Q: What does r2SCAN ΔSCF on HSE06 geometries give for a Hf atom (bonded to 7 O at 2.04 to 2.48 Å; 2.5 Å from the defect's centre; 1.5 Å into the monoclinic HfO2 from the interface) at an O vacancy (charge +2; 0.2 Å into the monoclinic HfO2 from the interface) in a stack of monoclinic-phase (001) HfO₂ on top of a-SiO₂ (remark: atoms' shifts narrowly missed their lab check; one small model of the interface; includes a wider rearrangement of the stack; atoms move off their sites; the defect has rebonded away from its first site; not converged with the cell's size; the frozen core made Hf's shifts 21% too large in test molecules)?
A: The ΔBE (Hf 4f, same atom, with defect minus without) is 0.72 eV.